First-principles data

With SCAN, we obtain for W substituting for Ti in TiCuAl6 (P4/mmm) (1 in 4) (remark: doubtful: it includes the strain energy of another functional's geometry) a substitution energy of 1.3 eV.
With HISS, we obtain for the (010) facet of Ca3In3Sn2 (No. 63) (11.6 Å thick) a work function of 3.1 eV.
Calculations on TiAg4Al (No. 65) with PET-MAD-S 1.6 (machine-learned potential) yield a highest zone-centre vibration of the computed cell of 239.2 cm⁻¹.
With DFT-LDA, we obtain for NbRhAl2 (No. 123) (remark: doubtful: it includes the strain energy of another functional's geometry) an energy of formation of -0.7 eV/atom.
With r2SCAN meta-GGA, we obtain for the (10-10) surface of Au5Ag (P-62m) (12.9 Å film) (remark: doubtful) a density of states within about 0.2 eV of the Fermi level of 0.250 states/eV per atom.
Calculations on Nb10SeO3 (No. 38) with HSE06+D3(BJ) (remark: doubtful) yield a density of states within about 0.4 eV of the Fermi level of 0.495 states/eV per atom.
With r2SCAN+rVV10, we obtain for rutile-type silicon dioxide a mean electron mass of 0.44 m_e. In the lab, SiO2 (amorphous) shows an electron mass of 0.5 m_e (film, tunnelling effective mass, thermally grown thin oxide, Fowler-Nordheim tunnelling).
With DFT (PBEsol), we obtain for the (11-20) surface of Nb2WTiC4 (R3m) (4.6 Å film) a work function of 4.2 eV.
With HSE06 hybrid DFT, we obtain for the (100) facet of SrAu2Al2 (No. 129) (8.9 Å thick) (remark: doubtful: it includes the strain energy of another functional's geometry) a surface energy of 0.9 J/m2.
Calculations on the (100) facet of ordered In0.4Al0.6P0.4As0.6 (No. 5) (13.6 Å thick) with r2SCAN+SOC yield an electron affinity of 3.4 eV.
With DFT (PBEsol), we obtain for the (110) facet of WCr (No. 221) (6.4 Å thick) a work function of 4.9 eV.
Calculations on the (110) facet of LiNbOsSn (No. 216) (8.9 Å thick) with DFT (PBEsol) yield a surface energy of 2.1 J/m2.
With PBEsol+DMFT, we obtain for Sr3HfNb2O9 (No. 123) a largest lasting moment of a d shell in the paramagnet of 0.163 μB and a largest instantaneous moment of a d shell of 1.493 μB.
Calculations on the (101) surface of Hf2MnB2 (P4/mbm) (8.7 Å film) with HSE06 hybrid DFT (remark: doubtful) yield a work function of 3.6 eV.
Calculations on the (10-10) surface of MnNiSe2 (P-3m1) (9.4 Å film) with r2SCAN+rVV10 yield a density of states within about 0.2 eV of the Fermi level of 0.678 states/eV per atom, a spin polarisation near the Fermi level of -7.81 % and a largest spin moment on one atom of 4.526 μB.
Calculations on ZrFeSb (No. 186) with r2SCAN meta-GGA yield a lattice constant a of 4.405 Å, a lattice constant c of 6.725 Å, a density of 7.898 g/cm³, a mean distance to the nearest neighbour of 2.665 Å and a shortest distance between two atoms of 2.628 Å.
With DFT (PBEsol), we obtain for bismuth at the lead position in Pb2CdS2Se (No. 139) (1/10 substitution) a substitution energy of 0.7 eV.
With DFT (PBEsol), we obtain for TiIrO4 (I41md) an elastic constant C33 of 334.7 GPa, an elastic constant C44 of 102.4 GPa, a Poisson's ratio (Hill average) of 0.351, a longitudinal speed of sound in a polycrystal of 6.835 km/s, a transverse speed of sound in a polycrystal of 3.276 km/s and an elastic Debye temperature of 500.7 K.
With DFT-LDA, we obtain for CaNi2AlGa (No. 22) a density of states within about 0.4 eV of the Fermi level of 0.579 states/eV per atom.
Calculations on a neutral silicon-site vacancy in Mg2Ir2Si (No. 127) (40-atom simulation cell) with HISS yield a density of states within about 0.4 eV of the Fermi level of 0.220 states/eV per atom.
With HSE06 hybrid DFT, we obtain for a (110)-oriented film of CrZn4 (thickness ≈ 13 Å, indexed as {210} in the underlying cubic cell) a net moment of 0.8 μB/atom.
Calculations on Cd3Zn3S4Se2 (No. 8) with HSE06 hybrid DFT yield a computed band gap of 2.1 eV.
Calculations on selenium at the arsenic position (next to 2 Al and 2 B) in Al2BAs3 (No. 44) (1/27 substitution) with DD-RSH-CAM yield a computed widest gap near the Fermi level of 0.732 eV, a computed gap between filled and empty levels of 0.377 eV, a net spin moment of the cell of 1 μB and a largest spin moment on one atom of 0.279 μB.
Calculations on an isolated sheet of ordered Hf0.5Ti0.5PtSe4 with HISS yield a computed widest gap near the Fermi level of 1.620 eV and a computed gap between filled and empty levels of 1.620 eV.
Calculations on the (110) facet of CaHfNi2 (No. 123) (4.5 Å thick) with r2SCAN meta-GGA yield a density of states within about 0.2 eV of the Fermi level of 0.736 states/eV per atom.
With r2SCAN meta-GGA, we obtain for LaNiO6At (No. 149) a lattice constant a of 5.298 Å and a lattice constant c of 5.190 Å.
Calculations on a neutral vanadium-site vacancy in Zr2Ti2VC5 (No. 166) (40-atom simulation cell) with HSE06 hybrid DFT yield a density of states within about 0.4 eV of the Fermi level of 0.211 states/eV per atom.
With r2SCAN meta-GGA, we obtain for Zr2Ag2In3Sn (Fmmm) a density of states within about 0.4 eV of the Fermi level of 0.336 states/eV per atom and an energy of mixing from ZrAgIn2 and ZrAgSn2 in the P4/mmm structure of -18.23 meV/atom.
With DFT (PBEsol), we obtain for Sn substituting for As in BaPtAs2O8 (C2/m) (1 in 6) (remark: doubtful: two programs disagree under PBEsol) a substitution energy of 1.5 eV.
With r2SCAN meta-GGA, we obtain for neutral antisite cobalt on the platinum sublattice (next to 4 Co and 8 Pt) in MnCoPt6 (No. 123) (32-atom simulation cell) (remark: not the ground state; doubtful) a net spin moment of the cell of 34.49 μB.
Calculations on Ca2AlF8 (No. 12) with DFT (PBEsol) yield a volume of 13 Å³/atom.
With PBEsol+DMFT, we obtain for Ba2Ti2Fe2As4O (No. 69) a largest lasting moment of a d shell in the paramagnet of 0.481 μB and a largest instantaneous moment of a d shell of 1.859 μB.